Computed values

hydrogen loss from adsorbed CHNH₂ (CHNH₂* → CHNH* + H*) on the Ni/Si-terminated NiSi(010) slab with bulk axes b < a < c by r2SCAN+rVV10//rev-vdW-DF2 (remark: the same calculation in rev-vdW-DF2 missed its lab check) => activation barrier from the adsorbed reactant 0.89 eV
two-atom system of uncharged H and Ne in free space, lowest electronic state found, unrestricted calculation by scalar-relativistic r2SCAN => net number of unpaired spins (1.2 Å apart) 1, net number of unpaired spins (1.3 Å apart) 1, net number of unpaired spins (1.4 Å apart) 1, net number of unpaired spins (1.5 Å apart) 1, net number of unpaired spins (1.6 Å apart) 1, net number of unpaired spins (1.8 Å apart) 1
gaseous MoH(CO)⁻, quintet, anion of: carbonylhydridomolybdenum by r2SCAN-D4//ωB97X-D3(BJ) (remark: the singlet is spin-contaminated, so the true gap may differ much; a ground state's spin is unsure) => electronic energy of the singlet relative to the quintet 0.32 eV
a-Ga₂O₃, O atom (bonded to 3 Ga; 2.80 Å from the defect) at an O vacancy holding one H (charge +1; as H on metal; the missing O was bonded to 3 Ga; nearest metals Ga at 1.9 Å, Ga at 2.2 Å, Ga at 2.3 Å, Ga at 3.3 Å and Ga at 3.7 Å) by LAK on r2SCAN geometries (remark: such values missed their lab check; a learned potential made the glass) => quadrupole coupling C_Q of ¹⁷O 6.56 MHz
amorphous multicomponent oxide with In, Ga and Zn cations in a mole ratio of 4:1:1, In atom (bonded to 5 O; 2.72 Å from the defect) at an O vacancy holding two H (charge +2; as one H on metal and a hydroxyl; the missing O was bonded to 3 In and 1 Zn; nearest metals Zn at 1.9 Å, In at 2.1 Å, In at 2.2 Å, In at 2.4 Å and In at 3.6 Å) by DFT-r2SCAN (remark: such values missed their lab check, which had only other elements; a learned potential made the glass) => quadrupole coupling C_Q of ¹¹⁵In 319 MHz, field-gradient asymmetry η 0.86
β-Si₃N₄ (P6₃/m, no. 176), C–P complex (C_Si–P_Si), charge 0, spin 1/2, about C1 symmetry, nucleus: C with 3 N at 1.44 to 1.46 Å, part of the defect and with the most spin by DFT-HSE06 => isotropic ¹³C hyperfine coupling a 175 MHz, axial ¹³C hyperfine coupling b (A∥ = a + 2b) 78.5 MHz, net spin on the atom (in its Voronoi cell) 0.651 electrons, net s spin on the atom (in its PAW sphere) 0.038 electrons, net p spin on the atom (in its PAW sphere) 0.409 electrons
a 2-atom Al cluster on Si(111), with one CH3 on each top Si atom, lowest form found, unreacted with the surface by DFT-PBEsol (remark: the same calculation in r2SCAN+rVV10 missed its lab check) => binding energy per atom against isolated adatoms (positive if bound) 0.79 eV, energy to detach one atom as an isolated adatom 1.59 eV, energy per atom relative to the bulk metal 2.76 eV, binding energy per atom against free atoms (positive if bound) 1.05 eV
W(110) (clean surface), reaction Hf(MeCp)2Me(OMe) → C14H19HfO* + H* (by C-H scission; Hf(MeCp)2Me(OMe) = methoxo(methyl)bis(methylcyclopentadienyl)hafnium) at a full inhibitor layer of pyridine (bound by pyridine → C5H4N* + ½ H2; 4.7 per nm²), less one molecule per cell,, surface cell area 1.48 nm², p = 10 Pa by transition-state theory on r2SCAN+rVV10 (remark: not checked against measurements; the reference layer relaxed to a lower form; with estimated vibrations) => Arrhenius activation energy of the reaction from the adsorbed state (250 °C) 1.21 eV, log10 of the prefactor of the reaction from the adsorbed state in s⁻¹ (250 °C) 10.7, log10 of the rate constant of the reaction from the adsorbed state in s⁻¹ (250 °C) -1.0, log10 of the reaction probability per collision (250 °C) -11.0
amorphous multicomponent oxide with In, Ga and Zn cations in a mole ratio of 1:3:2, Zn atom (neighbours O at 1.91, 2.00 and 2.04 Å; nearest metal In at 3.05 Å; 1.99 Å from the defect) at an O vacancy (charge +1; the missing O was bonded to 1 In and 2 Zn; nearest metals In at 2.0 Å, Zn at 2.0 Å, Zn at 2.5 Å, In at 3.4 Å and In at 3.4 Å) by LAK on r2SCAN geometries (remark: not checked against measurements; a learned potential made the glass; the isotropic part lacks core polarization; this form is never the stable one in HSE06) => isotropic ⁶⁷Zn hyperfine coupling 132 MHz, principal ⁶⁷Zn hyperfine value (smallest in size) 125 MHz, principal ⁶⁷Zn hyperfine value (middle in size) 126 MHz, principal ⁶⁷Zn hyperfine value (largest in size) 145 MHz
hydrogenated amorphous silicon nitride (SiN:H) with 20% H (modelled as Si44N62H26), one Xe atom by transition-state theory on r2SCAN on r2SCAN+rVV10 geometries (remark: not checked against measurements; the glass is a bond-switching model; uncertain by an order of magnitude or more; a real film may be far more permeable) => log10 of the permeability in mol/(m s Pa) (dilute gas, 25 °C, median over 5 cells) -123.6, log10 of the permeability in mol/(m s Pa) (dilute gas, 200 °C, median over 5 cells) -83.4, log10 of the permeability in mol/(m s Pa) (dilute gas, 400 °C, median over 5 cells) -63.0
amorphous In-Zn oxide (In:Zn = 1:3), Zn atom (bonded to 4 O; 2.53 Å from the defect) at interstitial H (charge -1; as a hydroxyl; nearest metals Zn at 2.3 Å, Zn at 2.5 Å, Zn at 2.6 Å, In at 2.7 Å and Zn at 3.0 Å) by HSE06 on r2SCAN geometries (remark: such values missed their lab check; a learned potential made the glass; it may ionize in a larger cell; metals trap two of the electrons, and in HSE06 such forms are almost never as stable as charge +1) => quadrupole coupling C_Q of ⁶⁷Zn 21.1 MHz
O_i defect in amorphous In-Ga-Zn oxide, cation ratio In:Ga:Zn = 1:1:4, per-site values, averaged by HSE06 (relaxed in HSE06) (remark: a learned potential made the glass; not checked against measurements, and a related check on crystals missed; the RPA puts such levels lower in energy) => transition level below conduction band (0/-2) 1.06 eV
gaseous As4, name: tetraarsenic by B2GP-PLYP-D3(BJ)//ωB97X-D3(BJ) => vertical ionization energy 8.84 eV, adiabatic ionization energy 8.35 eV
amorphous SiO2 with 4.1 OH per nm², reaction [C4H12NSi]* + Ru(chd)(CO)3 → [C4H12NSi]Ru(chd)(CO)2* + CO (Ru(chd)(CO)3 = tricarbonyl(1,3-cyclohexadiene)ruthenium) at a full inhibitor layer of bis(dimethylamino)dimethylsilane (bound by SiMe2(NMe2)2 + H* → SiC4H12N* + C2H7N; 2.1 per nm²), 1.45 nm² cell, gas at 10 Pa by transition-state theory on optB88-vdW//r2SCAN+rVV10 (remark: not checked against measurements; an unconfirmed saddle; one patch of a glass that a learned potential made; the slab has a lower form; with estimated vibrations) => Arrhenius activation energy of the reaction from the adsorbed state (250 °C) 1.99 eV, log10 of the rate constant of the reaction from the adsorbed state in s⁻¹ (250 °C) -5.2, log10 of the reverse rate constant in s⁻¹ (250 °C) 8.3, log10 of the reaction probability per collision (250 °C) -14.8
gas-phase dissociative ionization e⁻ + SiCpF2 → SiCpF⁺ + F + 2 e⁻ by B2GP-PLYP-D3(BJ)//ωB97X-D3(BJ) (remark: not checked against measurements) => thermochemical threshold energy at 0 K 12.62 eV
the reaction Ru(CH3NC(CH3)NCH2)* → Ru* + CH3NC(CH3)NCH2* on Ru(0001) by rev-vdW-DF2 (remark: this method missed its lab check) => activation barrier from the adsorbed reactant 0.49 eV